rev-vdW-DF2 predicts that CH3NCH2 adsorbed on Al-terminated Al3Ta(110) precovered with 17.2 Al per nm² (1.4 nm² cell) (remark: the surface itself rearranges) has a work-function difference between the surface with and without the adsorbate of -0.28 eV and a highest harmonic wavenumber of the adsorbate of 2984 1/cm. rev-vdW-DF2 gives Cu(P(CH3)3)Cp adsorbed on Al-terminated θ-CuAl2(001) precovered with 15.9 Al per nm² (A = 1.83 nm²) a work-function difference between the surface with and without the adsorbate of -0.71 eV and a highest harmonic wavenumber of the adsorbate of 3129 1/cm. rev-vdW-DF2 predicts that Al(iPr-amd)Cl adsorbed on Al-terminated Ni2Al3(10-11) (iPr-amd: N,N'-diisopropylacetamidinate) has a ΔWF on adsorption, 1.93 nm² per adsorbate of -0.13 eV and a highest harmonic wavenumber of the adsorbate of 3048 1/cm. rev-vdW-DF2 gives Al(CH3CH(CH2)CH3)2 adsorbed on Al/Cu-terminated η2-CuAl(001) (axes b < c < a) a ΔWF on adsorption, 1.23 nm² per adsorbate of -0.21 eV and a highest harmonic wavenumber of the adsorbate of 2999 1/cm.